Computed values

We ran r2SCAN+U+rVV10 on the thallium iron chloride Tl3FeCl5 (space group I422) and found that its magnetic moment is 0.00 μB/atom.

When the yttrium vanadium oxide Y5V2O12 (space group P-1) is calculated with r2SCAN+U, the magnetic moment is 0.00 μB/atom.